Within DFT-HSE06, cadmium(II) sulfide (space group Pmmn) is found to have a computed Eg^dir of 2.20 eV and a computed E_gap with SO coupling of 2.20 eV. Experimentally, CdS (wurtzite, P63mc) has a band gap of 2.42 eV (at Γ) and a band gap of 2.5 eV. Within r²SCAN+U, CsPuO4 (space group P21/c) is found to have a computed Eg^dir of 1.96 eV and a computed E_gap with SO coupling of 1.06 eV. the francium rubidium silver arsenide FrRb2Ag3As2 (space group R-3m) was studied in DFT-HSE06, where its computed Eg^dir equals 1.81 eV, its computed E_gap with SO coupling equals 1.70 eV and its computed lowest direct bandgap including spin-orbit interaction equals 1.70 eV. SrCaZnSbAs (space group Cmc21) was studied in DFT-HSE06, where its computed Eg^dir equals 1.39 eV, its computed E_gap with SO coupling equals 0.63 eV and its computed lowest direct bandgap including spin-orbit interaction equals 1.32 eV. Within DFT-HSE06, ghiaraite (CaCl2·4H2O) is found to have a computed Eg^dir of 6.79 eV and a computed E_gap with SO coupling of 6.78 eV. Within DFT-HSE06, MnGaIO6 (space group P-31c) is found to have a computed Eg^dir of 2.91 eV and a computed E_gap with SO coupling of 2.91 eV. the ytterbium gold oxide Yb3AuO6 (space group P-1) was studied in DFT-HSE06, where its computed Eg^dir equals 3.55 eV. Within r²SCAN+rVV10, C16H18BrNO4 (space group P21) is found to have a computed Eg^dir of 2.49 eV. Within DFT-HSE06, the uranium neptunium oxide U2Np3O10 (space group P-1) is found to have a computed Eg^dir of 1.97 eV. Tl2SbF5 (space group Cmcm) was studied in r²SCAN+rVV10, where its computed Eg^dir equals 3.78 eV and its computed E_gap with SO coupling equals 3.59 eV. the potassium sodium iron hydride KNa3FeH6 (space group R-3m) was studied in DFT-HSE06, where its computed Eg^dir equals 2.80 eV and its computed E_gap with SO coupling equals 2.68 eV. Within DFT-r2SCAN, the francium potassium fluoride FrK5F6 (space group C2/m) is found to have a computed Eg^dir of 6.29 eV, a computed E_gap with SO coupling of 6.08 eV and a computed lowest direct bandgap including spin-orbit interaction of 6.08 eV. tetrafluoroethene (space group P21/c) was studied in DFT-HSE06, where its computed Eg^dir equals 6.63 eV and its computed E_gap with SO coupling equals 6.63 eV. intermetallic CsCaBi (space group P4/nmm) was studied in DFT-HSE06, where its computed Eg^dir equals 1.81 eV, its computed E_gap with SO coupling equals 1.24 eV and its computed lowest direct bandgap including spin-orbit interaction equals 1.35 eV. the barium europium iodide BaEu2I6 (space group P-31m) was studied in DFT-HSE06, where its computed Eg^dir equals 3.46 eV and its computed E_gap with SO coupling equals 3.13 eV. CdC10N2H8I2 (space group Cmmm) was studied in r²SCAN+rVV10, where its computed Eg^dir equals 2.39 eV and its computed E_gap with SO coupling equals 1.78 eV. C8H6BrNS (space group P212121) was studied in r²SCAN+rVV10, where its computed Eg^dir equals 2.34 eV. Within DFT-HSE06, InAlSeS2 (space group Cmc21) is found to have a computed Eg^dir of 2.68 eV and a computed E_gap with SO coupling of 2.54 eV. the yttrium aluminum oxide Y3AlO6 (space group Cmc21) was studied in GW (G₀W₀@r²SCAN), where its computed Eg^dir equals 6.88 eV, its quasiparticle weight at the valence band maximum equals 0.78, its quasi-particle pole strength at the conduction band bottom equals 0.84, its computed E_gap with SO coupling equals 6.74 eV and its computed lowest direct bandgap including spin-orbit interaction equals 6.88 eV. Na3Ag5Cl8 (space group R-3m) was studied in DFT-HSE06, where its computed Eg^dir equals 3.02 eV and its computed E_gap with SO coupling equals 2.99 eV. KGdSiS4 (space group P21) was studied in r²SCAN+rVV10, where its computed Eg^dir equals 3.00 eV. the indium plutonium oxide In6PuO12 (space group R-3) was studied in r²SCAN+U, where its computed Eg^dir equals 1.42 eV and its computed E_gap with SO coupling equals 1.31 eV. orthorhombic cesium lead trichloride (space group Pnma) was studied in DFT-HSE06, where its computed Eg^dir equals 3.13 eV, its computed E_gap with SO coupling equals 1.96 eV and its computed lowest direct bandgap including spin-orbit interaction equals 1.96 eV. Within DFT-r2SCAN, Cs3RbCd2H8 (space group P-3m1) is found to have a computed Eg^dir of 4.21 eV.